When the reaction Al(CH3)2* + CuI* → Al(CH3)2I* + Cu* on Al/Cu-terminated θ-CuAl2(101) is calculated with harmonic transition-state theory on optB88-vdW//rev-vdW-DF2 (remark: the same calculation in rev-vdW-DF2 missed its lab check on barriers), the 200 °C forward rate constant per site at unit coverages, log10(k/s⁻¹) is 8.7, the 300 °C forward rate constant per site at unit coverages, log10(k/s⁻¹) is 9.1 and the 400 °C forward rate constant per site at unit coverages, log10(k/s⁻¹) is 9.3.
We ran harmonic transition-state theory on r2SCAN+rVV10//rev-vdW-DF2 on the reaction Ni(CH2CHCH2)(Cp)* + H* → Ni(Cp)* + CH3CHCH2* on Al-terminated Ni2Al3(10-11) (remark: the same calculation in rev-vdW-DF2 missed its lab check on barriers; only an estimate, as no saddle converged) and found that its 200 °C forward rate constant per site at unit coverages, log10(k/s⁻¹) is 0.3, its 300 °C forward rate constant per site at unit coverages, log10(k/s⁻¹) is 2.5, its 400 °C forward rate constant per site at unit coverages, log10(k/s⁻¹) is 4.0 and its log10 of the reverse rate coefficient in s⁻¹ per surface site at 300 °C, for unit coverages of the reacting species is -27.1.